Q: What does r²SCAN, from the Fermi surface give for AlB2-type TiB₂?
A: The mean plasma frequency is 3.69 eV.

Q: What does r²SCAN with spin-orbit coupling, by independent particles and with the shift to HSE06's gap, at long wavelengths give for monoclinic GaAl₂AsSe₃ (No. 8) (gap: HSE06, wavelength: 589, thickness: 500)?
A: The long-wave refractive index by independent particles with spin-orbit coupling is 2.57 and the long-wave birefringence by independent particles with spin-orbit coupling is 0.025.